| Crystal | Space group | Functional | Remark | Mixing enthalpy with respect to P4/mmm YZr2Rh3 and P4/mmm YZr2Pt3 [meV atom⁻¹] |
|---|---|---|---|---|
| YZr2Pt2Rh | I4mm | rev-vdW-DF2 | doubtful: it includes the strain energy of another functional's geometry | -0.260 |
| Y2Zr4Pt5Rh | I4/mmm | DFT-HSE06 | doubtful: the cell and its end members may not have kept one structure | -6.020 |